First-principles data

At the rev-vdW-DF2 level, an adsorbed B atom on the Mo(100) surface (boron in the energetically favored site, area density 1.3 nm⁻²) shows a frequency ν of the softest of the three localized B modes with the host held fixed of 483 cm-1, a second lowest of the three B normal-mode frequencies in a rigid host of 488 cm-1 and a vibrational wavenumber of B in the frozen host (highest of its three modes) of 528 cm-1. According to r²SCAN, an extra B atom in amorphous W2N (in one cell, at the most stable site, with nearby atoms W 2.23, W 2.23, W 2.24, W 2.25, W 2.29, W 2.36, W 2.53 Å away) (remark: a learned potential made the glass) has a frequency of the lowest of three localized B vibrations with the host held fixed of 501 cm-1, a middle of the three B normal-mode frequencies in a rigid host of 626 cm-1 and a vibrational frequency ν_max of B (highest of 3 modes, fixed host) of 657 cm-1.